First-principles data

Formula & Symmetry & System & Method & Remark & Result \\
\hline
tetragonal Al5Ni2Pt2Ru & P4mm & neutral nickel vacancy defect (14-fold site), 40-site supercell, all Δμ = 0 relative to the elemental phases & r2SCAN+rVV10 & - & formation energy 1.36 eV \\
monoclinic Ni5CoRh4 & C2/m & (100) surface plane, 12.8 Å thick film & r2SCAN+rVV10 & - & magnetic moment 1.07 μB per atom \\
tetragonal Zn4CdSSe4 & I-4m2 & neutral hydrogen in an interstitial position, supercell size: 30 atoms & DFT (PBEsol) & doubtful: the moment doesn't fit the electron count, so bands are partly filled on this k-mesh & net spin moment of the cell 0.857 μB; largest spin moment on one atom 0.080 μB \\
rhombohedral GeAs2Te4 & R-3m & tellurium-site chlorine (6-fold site), on 1 of 16 sublattice sites & vdW-DF & - & theoretical widest gap near the Fermi level 0.363 eV; theoretical gap between filled and empty levels 0.000 eV \\
tetragonal W2Ti & I4/mmm & (001) surface plane, 9.5 Å thick film & DFT (r2SCAN) & - & surface energy 4.63 J/m² \\
Bi2Se3O10 & C2/c & Ge substituting for Se (4-fold site), 1 in 6 & MGGAC & - & net spin moment of the cell 1.999 μB; largest spin moment on one atom 0.287 μB \\
SrPd2Zn & C2/m & neutral Zn-on-Pd antisite, 36-atom cell & rev-vdW-DF2 & - & density of states within about 0.4 eV of the Fermi level 0.351 states/eV per atom \\
orthorhombic caesium lead chloride & Pnma & lead-site aluminum, 12.5% Al doping & DFT (r2SCAN) & doubtful & theoretical widest gap near the Fermi level 2.148 eV; theoretical gap between filled and empty levels 0.000 eV \\
Y4ScS4 & I4/m & In substituting for Sc, 1 in 4 & PET-OMAD-S (machine-learned potential) & - & substitution energy 2.20 eV \\
trigonal In2RhMg6 & P31m & neutral rhodium-on-indium antisite, 54-site supercell, all Δμ = 0 relative to the elemental phases & DFT (PBEsol) & - & formation energy -0.23 eV \\
TaVPd6 & P4/mmm & Ti substituting for V, 1 in 4 & DFT (PBEsol) & doubtful: the average over energy may be far from the value at the Fermi level itself, and can even change the other way & spin polarisation near the Fermi level 66.90 % \\
monoclinic Pt5Rh7 & C2/m & - & DFT (PBEsol) & - & density of states within about 0.4 eV of the Fermi level 1.536 states/eV per atom \\